Calculated properties

r2SCAN + transition-state theory with r2SCAN vibrations gives the Rh adatom on the MnP-type RhSi(010) surface with mixed Rh/Si termination (ideal cut) (remark: this method missed its lab check on pure metals' adatoms) a log10 of the defect diffusion coefficient along [100] in cm²/s at 300 °C of -12.1, a lg(δD) for surface mass transport parallel to [100], δD in cm³/s, T = 100 °C, stoichiometric crystal of -30.4, a lg(δD) for surface mass transport parallel to [100], δD in cm³/s, T = 300 °C, stoichiometric crystal of -23.4 and a lg(δD) for surface mass transport parallel to [100], δD in cm³/s, T = 400 °C, stoichiometric crystal of -21.4.
RPBE + transition-state theory with r2SCAN vibrations gives the Cu atom adsorbed on Al-terminated CuAl(11-1) (C2/m phase) (top atoms shifted to the lowest form found in the cut's own cell, cell with β = 125°) (remark: the same calculation in r2SCAN missed its lab check on pure metals' adatoms; another, rearranged cut of this plane is lower; this form of the face wouldn't be stable in equilibrium) a decimal logarithm of the defect diffusivity in cm²/s for surface migration across [1-10] at 300 °C of -9.6, a log10 surface mass diffusivity δD [cm³/s], stoichiometric crystal, across [1-10], 100 °C of -25.7, a log10 surface mass diffusivity δD [cm³/s], stoichiometric crystal, across [1-10], 300 °C of -20.3 and a log10 surface mass diffusivity δD [cm³/s], stoichiometric crystal, across [1-10], 400 °C of -18.8.
r2SCAN + transition-state theory with r2SCAN vibrations gives Pt–Al vacancy pair in cubic PtAl2 intermetallic in Fm-3m (remark: this method missed its lab check on diffusion in compounds) a base-10 logarithm of the defect diffusivity in cm²/s at 300 °C of -13.2.
PBEsol + transition-state theory with r2SCAN vibrations gives a vacant Al site in hexagonal Al5W intermetallic in P6322 (remark: the same calculation in r2SCAN missed its lab check on diffusion in compounds) a lg D of the defect itself, ⊥ c, 300 °C, D in cm² s⁻¹ of -7.2.
r2SCAN + transition-state theory with r2SCAN vibrations gives interstitial Zr in ZrSi in Cmcm (remark: this method missed its lab check on diffusion in compounds; its lowest form is Zr on Si's site plus Si interstitial; a lower path may exist) a log10 of the defect diffusion coefficient along the b axis in cm²/s at 300 °C of -15.4.
RPBE + transition-state theory with r2SCAN vibrations gives the Ca adatom on Ca-terminated C15 Al2Ca(111) (top atoms shifted to the lowest form found in the cut's own cell) (remark: the same calculation in r2SCAN missed its lab check on pure metals' adatoms; this form of the face wouldn't be stable in equilibrium) a log10 of the single-defect diffusivity in cm² s⁻¹ at 300 °C of -4.8, a base-10 logarithm of the surface mass-transport coefficient δD in cm³ s⁻¹ at 100 °C, stoichiometric material of -26.7, a base-10 logarithm of the surface mass-transport coefficient δD in cm³ s⁻¹ at 300 °C, stoichiometric material of -20.3 and a base-10 logarithm of the surface mass-transport coefficient δD in cm³ s⁻¹ at 400 °C, stoichiometric material of -18.6.
PBEsol + transition-state theory with r2SCAN vibrations gives the TiSi2(001) surface Si vacancy (C49, Si/Ti-terminated) (ideal cut) (remark: the same calculation in r2SCAN missed its lab check on pure metals' adatoms; this ideal face wouldn't be stable in equilibrium) a decimal logarithm of the defect diffusivity in cm²/s for surface migration across [100] at 300 °C of -21.1, a log10 surface mass diffusivity δD [cm³/s], stoichiometric crystal, across [100], 100 °C of -53.4, a log10 surface mass diffusivity δD [cm³/s], stoichiometric crystal, across [100], 300 °C of -37.9 and a log10 surface mass diffusivity δD [cm³/s], stoichiometric crystal, across [100], 400 °C of -33.6.
r2SCAN + transition-state theory with r2SCAN vibrations gives the Pd adatom on the Fe2P-type Pd2Si(11-21) surface with mixed Pd/Si termination (top atoms shifted to the lowest form found in the cut's own cell) (remark: this method missed its lab check on pure metals' adatoms; the vibrations may not be converged with the k-points; the crystal distorts easily, so it may depend on the cell; may be far off, as the crystal is nearly unstable; the path runs obliquely to this direction) a log10 of the defect diffusion coefficient along [11-2] in cm²/s at 300 °C of -7.8, a lg(δD) for surface mass transport parallel to [11-2], δD in cm³/s, T = 100 °C, stoichiometric crystal of -30.0, a lg(δD) for surface mass transport parallel to [11-2], δD in cm³/s, T = 300 °C, stoichiometric crystal of -22.6 and a lg(δD) for surface mass transport parallel to [11-2], δD in cm³/s, T = 400 °C, stoichiometric crystal of -20.5.
PBEsol + transition-state theory with r2SCAN vibrations predicts that the Cu(110) surface vacancy (fcc) (ideal cut) (remark: the same calculation in r2SCAN missed its lab check on pure metals' adatoms) has a decimal logarithm of the defect diffusivity in cm²/s for surface migration across [-110] at 300 °C of -9.5, a decimal logarithm of the surface diffusion product δD_s in cm³/s at 100 °C, across [-110] of -26.4, a decimal logarithm of the surface diffusion product δD_s in cm³/s at 300 °C, across [-110] of -20.2 and a decimal logarithm of the surface diffusion product δD_s in cm³/s at 400 °C, across [-110] of -18.5.
r2SCAN + transition-state theory with r2SCAN vibrations gives the Al adatom on Al/Cu-terminated D513 Cu2Al3(10-10) (ideal cut, lowest-energy termination) (remark: this method missed its lab check on pure metals' adatoms; this ideal face wouldn't be stable in equilibrium) a decimal logarithm of the defect diffusivity in cm²/s for surface migration across [010] at 300 °C of -8.0.
PBEsol + transition-state theory with r2SCAN vibrations gives the Ru vacancy on Ru/Si-terminated Pnma Ru2Si(010) (ideal cut) (remark: the same calculation in r2SCAN missed its lab check on pure metals' adatoms; a lower path may exist; this ideal face wouldn't be stable in equilibrium) a decimal logarithm of the defect diffusivity in cm²/s for surface migration across [100] at 300 °C of -20.6, a log10 surface mass diffusivity δD [cm³/s], stoichiometric crystal, across [100], 100 °C of -50.7, a log10 surface mass diffusivity δD [cm³/s], stoichiometric crystal, across [100], 300 °C of -36.0 and a log10 surface mass diffusivity δD [cm³/s], stoichiometric crystal, across [100], 400 °C of -32.0.
PBEsol + transition-state theory with r2SCAN vibrations gives an Al interstitial in tetragonal Al3Zr intermetallic in I4/mmm (D023 structure) (remark: the same calculation in r2SCAN missed its lab check on diffusion in compounds; a lower path may exist) a log10 Dd ∥ c (defect diffusivity in cm²/s, T = 300 °C) of -12.6.